Simulation summary

## AuCd-type MoIr
r²SCAN results
E_form: -0.35 eV per atom

## ordered SiSe0.5S1.5 (space group P21)
r²SCAN+D3(BJ) results
E_form: -0.75 eV per atom

## Co4 Fe3 Mn1 (space group Im-3m)
r²SCAN results
E_form: -0.25 eV per atom

## Ag2 Cd1 S2 Se2 Sn1 (space group Fmm2)
r²SCAN results
E_form: -0.44 eV per atom

## ordered GeS1.25Te0.75 (space group P3m1)
HSE results
remark: doubtful: it includes the strain energy of another functional's geometry
E_form: -0.03 eV per atom

## In1 Sb1 Se4 (space group C2/m)
rVV10 results
remark: doubtful: it includes the strain energy of another functional's geometry
E_form: -0.18 eV per atom

## Ca1 Ga3 Zn1 (space group I-4m2)
r²SCAN results
E_form: -0.44 eV per atom

## Fe1 Ga2 (space group Fddd)
HSE results
E_form: 0.36 eV per atom

## Ag1 Cu6 Ir1 (space group P4/mmm)
r²SCAN+SOC results
E_form: 0.10 eV per atom

## Zn4OTe3 (space group P-43m)
r²SCAN results
E_form: -0.62 eV per atom

## Al2 Ga1 Sb3 (space group P31m)
PET-MAD-S 1.6 (machine-learned potential) results
E_form: -0.24 eV per atom

## Hg2 Se2 Sn1 Te1 (space group Imm2)
r²SCAN results
remark: doubtful: it relaxed to a cell whose proportions differ from the given one's by over 8%
E_form: -0.19 eV per atom

## Ga1 Mn4 Pb4 Zn3 (space group Amm2)
r²SCAN results
remark: not the ground state
E_form: 0.04 eV per atom

## RhCu2Zn3 (space group P4/mmm)
MACE-MPA-0 (machine-learned potential) results
E_form: -0.21 eV per atom

## Cd2 Hg1 S2 Se1 (space group R3m)
GGA-PBEsol results
E_form: -0.48 eV per atom

## Ti3Pt2Ga (space group P4/mmm)
TM results
E_form: -0.77 eV per atom

## C2 Sc2 Ta1 (space group C2/c)
HSE results
E_form: -0.75 eV per atom

## Cu1 Ga1 Hf1 Pd1 (space group F-43m)
HSE results
remark: doubtful: it includes the strain energy of another functional's geometry
E_form: -0.61 eV per atom

## Ba1 Cu1 Sb2 Sr1 (space group Cmc21)
r²SCAN results
E_form: -0.85 eV per atom

## Ca3S2BrCl (space group Cm)
PET-OMat-S (machine-learned potential) results
E_form: -2.21 eV per atom

## YSc2InN4 (space group I4/mmm)
LDA results
remark: doubtful: it includes the strain energy of another functional's geometry
E_form: -1.80 eV per atom

## ordered Mg0.5Hg0.5S0.5Se0.25Te0.25 (space group Cm)
PBEsol+D3(BJ) results
E_form: -0.70 eV per atom

## Ge1 In2 O1 (space group I-42d)
HSE results
E_form: -0.43 eV per atom

## Ga2 Sb1 Se1 Te3 (space group Cm)
r²SCAN results
E_form: -0.26 eV per atom